First-principles data

| formula | symmetry | case | functional | result |
|---|---|---|---|---|
| monoclinic Ti5In2 | #12 | cadmium substituting for indium (CdIn), 1 in 8 | r2SCAN | unit cell dimension a 9.796 Å; b-axis length 3.918 Å; lattice constant c 6.657 Å; average distance from the impurity site to the 12 nearest atoms 2.964 Å; atomic volume change ΔΩ/Ω0 -0.231 % |
| monoclinic KSnFI2 | #11 | - | HSE06+D3 | unit cell dimension a 8.378 Å; b-axis length 4.518 Å; lattice constant c 9.334 Å; mass density 4.332 g/cc; average distance from each atom to its closest neighbor 2.654 Å; lattice angle β of the conventional cell 110.9 ° |
| orthorhombic Pb8SSe6Te | #65 | phosphorus substituting for selenium (PSe) (site 2 of 2), 1 in 12 | r2SCAN | unit cell dimension a 8.704 Å; b-axis length 24.79 Å; lattice constant c 4.353 Å; average distance from the impurity site to the 6 nearest atoms 2.943 Å; atomic volume change ΔΩ/Ω0 -1.283 % |
| tetragonal Ca2Pt3PdAl4 | #115 | silver substituting for platinum (AgPt) (4-fold site), 1 in 12 | r2SCAN | unit cell dimension a 4.317 Å; lattice constant c 10.11 Å; average distance from the impurity site to the 4 nearest atoms 2.590 Å; atomic volume change ΔΩ/Ω0 0.708 % |
| rhombohedral ordered Mg0.375Zn0.625O | #160 | yttrium substituting for magnesium (YMg) (site 3 of 3), 1 in 9 | r2SCAN | unit cell dimension a 3.263 Å; lattice constant c 63.14 Å; average distance from the impurity site to the 4 nearest atoms 2.133 Å; atomic volume change ΔΩ/Ω0 2.707 % |
| monoclinic TiSnPtS6 | #8 | - | r2SCAN+rVV10 | unit cell dimension a 13.28 Å; b-axis length 3.541 Å; lattice constant c 8.174 Å; mass density 4.976 g/cc; average distance from each atom to its closest neighbor 2.416 Å; lattice angle β of the conventional cell 105.8 ° |
| B2 PdIn | - | ruthenium substituting for indium (RuIn), 1 in 16 | r2SCAN | unit cell dimension a 3.256 Å; average distance from the impurity site to the 8 nearest atoms 2.913 Å; atomic volume change ΔΩ/Ω0 -1.075 % |
| monoclinic ScIn2GaN4 | #12 | - | r2SCAN | unit cell dimension a 10.57 Å; b-axis length 3.197 Å; lattice constant c 5.544 Å |
| trigonal Mg3Cu2Zn2P4 | #164 | aluminum substituting for zinc (AlZn), 1 in 8 | r2SCAN | unit cell dimension a 3.906 Å; lattice constant c 13.66 Å; average distance from the impurity site to the 7 nearest atoms 2.617 Å; atomic volume change ΔΩ/Ω0 0.826 % |
| rock-salt ZnO | Fm-3m | Ru substituting for Zn, 1 in 27 | r2SCAN | unit cell dimension a 4.272 Å; average distance from the impurity site to the 6 nearest atoms 2.166 Å; atomic volume change ΔΩ/Ω0 0.298 % |
| hexagonal ZrPd2Sb | #194 | arsenic substituting for antimony (AsSb), 1 in 8 | r2SCAN | unit cell dimension a 4.428 Å; lattice constant c 8.725 Å; average distance from the impurity site to the 6 nearest atoms 2.609 Å; atomic volume change ΔΩ/Ω0 -0.914 % |
| trigonal Hf4TaSe5Te5 | #156 | bismuth substituting for hafnium (BiHf) (site 4 of 4), 1 in 12 | r2SCAN+D3(BJ) | unit cell dimension a 3.832 Å; lattice constant c 32.65 Å; average distance from the impurity site to the 6 nearest atoms 2.975 Å; atomic volume change ΔΩ/Ω0 1.474 % |
| zinc blende MgTe | - | tin substituting for magnesium (SnMg), 1 in 27 | HSE06 | unit cell dimension a 6.490 Å; average distance from the impurity site to the 4 nearest atoms 3.053 Å; atomic volume change ΔΩ/Ω0 1.244 % |
| tetragonal Pt4AgCu5 | #123 | - | r2SCAN | unit cell dimension a 2.761 Å; lattice constant c 17.88 Å; mass density 14.69 g/cc; average distance from each atom to its closest neighbor 2.636 Å; shortest interatomic distance 2.618 Å |
| orthorhombic Co6Ga5Ge | #65 | - | r2SCAN | unit cell dimension a 4.037 Å; b-axis length 12.13 Å; lattice constant c 5.711 Å |
| orthorhombic La2AsSe | #59 | - | r2SCAN | unit cell dimension a 4.348 Å; b-axis length 6.152 Å; lattice constant c 8.718 Å |
| Hg2Zn3Se2Te3 | R3m | - | HSE06 | unit cell dimension a 4.358 Å; lattice constant c 53.09 Å; mass density 6.494 g/cc; average distance from each atom to its closest neighbor 2.584 Å; shortest interatomic distance 2.457 Å |
| triclinic Mo3VS3Te5 | #1 | - | r2SCAN+rVV10 | unit cell dimension a 3.402 Å; b-axis length 5.902 Å; lattice constant c 13.84 Å |
| trigonal Ni2AgIn | #164 | magnesium substituting for indium (MgIn) (6-fold site), 1 in 9 | r2SCAN | unit cell dimension a 5.087 Å; lattice constant c 8.722 Å; average distance from the impurity site to the 6 nearest atoms 2.548 Å; atomic volume change ΔΩ/Ω0 -0.455 % |
| orthorhombic YScO3 | #62 | hafnium substituting for yttrium (HfY), 1 in 8 | HSE06 | unit cell dimension a 5.708 Å; b-axis length 7.862 Å; lattice constant c 5.397 Å; average distance from the impurity site to the 6 nearest atoms 2.213 Å; atomic volume change ΔΩ/Ω0 -0.720 % |
| VSe2 | - | arsenic substituting for selenium (As_{Se}) in a sheet, 1 in 24 | PBEsol | unit cell dimension a 3.265 Å; thickness d from the bottommost to the topmost atom 3.280 Å; average distance from the impurity site to the 3 nearest atoms 2.494 Å; change in the in-plane area per atom -0.436 % |
| monoclinic ordered Mg0.625Zn0.375O | #6 | - | r2SCAN | unit cell dimension a 5.176 Å; b-axis length 2.991 Å; lattice constant c 9.910 Å |
| tetragonal MgInAlSe4 | #82 | germanium substituting for aluminum (GeAl), 1 in 8 | r2SCAN | unit cell dimension a 5.926 Å; lattice constant c 11.00 Å; average distance from the impurity site to the 4 nearest atoms 2.534 Å; atomic volume change ΔΩ/Ω0 0.368 % |
| NbWS2Te2 | - | chlorine substituting for sulfur (ClS) (next to 2 Nb and 1 W) in a sheet, 1 in 12 | r2SCAN | unit cell dimension a 3.406 Å; b-axis length 5.922 Å; thickness d from the bottommost to the topmost atom 3.960 Å; average distance from the impurity site to the 3 nearest atoms 2.502 Å; change in the in-plane area per atom -0.540 % |